Computed values

Q: What does r²SCAN give for Nd2Mg in Cmcm?
A: The second-largest principal plasma energy ħω_p as a fraction of the largest is 0.81, the α_sol (flat surface) is 38 %, the T_vis (daylight, 200 nm thick film) is 0.00 %, the quasi-static Q_LSPR (−ε1/ε2) at 555 nm is 0.33, the reflectance at 555 nm is 59 % and the reflectivity difference ΔR between polarisations at λ = 555 nm is 9 points.

Q: What does r2SCAN+rVV10 give for S1 Sb4 Sc5 in #166?
A: The calculated band-gap energy is 0.0 eV.

Task: estimate the r²SCAN result for Ba5 O6 Sc1 in #12.
Answer: shear modulus G 42 GPa and Young's modulus 108 GPa

Task: estimate the HSE result for Aurivillius-phase strontium bismuth titanate in #36.
Answer: calculated band-gap energy 4.1 eV

Q: What does HSE give for Ag1 In1 S4 Zn2 in #31?
A: The calculated smallest direct gap is 2.26 eV.

Q: What does r²SCAN give for the (11-1) surface of Cu2B2Te3Se in C2?
A: The surface energy is 0.3 J/m2.

Task: estimate the r²SCAN result for O7 P2 Sb1 in #14.
Answer: crystal density 3.69 g cm⁻³, energy above the convex hull of competing phases -11 meV per atom and cohesive energy Ec 4.97 eV/atom

Task: estimate the r²SCAN result for chalcopyrite cadmium tin arsenide (temperature: 300) (remark: without scattering by electrons).
Answer: κL along the highest-κ direction at 300 K (r2SCAN, BTE) 8.62 W/m-K, Tr(κL)/3 of the isotopically pure material at 300 K (BTE, r2SCAN functional) 8.70 W/m-K, a-axis lattice thermal conductivity at 300 K (r2SCAN, phonon BTE) 8.62 W/m-K, b-axis lattice thermal conductivity at 300 K from the Boltzmann transport equation with r2SCAN 8.62 W/m-K and lattice thermal conductivity along the c axis at 300 K (BTE, r2SCAN) 8.55 W/m-K
Experimentally, it has a thermal conductivity of 4 W/(m K) (chalcopyrite, 300 K).

Q: What does GGA-PBEsol give for Sc1 Tb1 Te1(100) surface in #129?
A: The vacuum work function is 3.3 eV.

Task: estimate the r2SCAN+U result for FeSO4 in Pnma.
Answer: magnetic moment per atom 0.0 Bohr magnetons per atom

Q: What does r²SCAN give for Pd2 Pr3 Rh7(10-11) surface in #166?
A: The vacuum work function is 2.9 eV.

Task: estimate the GGA-PBEsol result for Sc4SiSe3 in I4/mmm.
Answer: resistivity of a square wire of width 8 nm at 300 K 31.0 uOhm cm

Q: What does an independent-particle absorption spectrum (r2SCAN, shifted to HSE06's gap) give for Al1 O6 Ta2 in #136 (gap: HSE06, wavelength: 589, thickness: 500)?
A: The calculated optical absorption edge minus bandgap is 0.07 eV, the refractive index at 589 nm is 1.89 and the birefringence (λ = 589 nm) is 0.137.

Task: estimate the r²SCAN result for Y4C5 in Pbam.
Answer: second-largest principal plasma energy ħω_p as a fraction of the largest 0.88, α_sol (flat surface) 60 %, T_vis (daylight, 10 nm thick film) 52 %, quasi-static Q_LSPR (−ε1/ε2) at 633 nm 0.00, reflectance at 633 nm 32 % and reflectivity difference ΔR between polarisations at λ = 633 nm 4 points

Q: What does r²SCAN give for Ca1 O13 Sc4 Si3 in #173?
A: The B0 is 133 GPa.

Q: What does a learned potential, harmonic, on a structure that the potential relaxed and DFT didn't give for Au1 Pb2 Rb1 in #63 (element: Au)?
A: The lowest Γ-point optical phonon frequency from a machine-learned potential (negative if imaginary) is 39 1/cm, the highest Γ-point phonon frequency without LO-TO splitting (machine-learning potential) is 111 1/cm, the minimum phonon frequency over cell-doubling q-points with a machine-learned interatomic potential (negative values denote imaginary frequencies) is 17 1/cm, the wavenumber of the largest imaginary mode from a machine-learned force field (written as negative, 0 if absent) is 0 1/cm, the maximum phonon frequency (machine-learning potential) is 119 1/cm and the average phonon frequency from a machine-learning interatomic potential is 71 1/cm.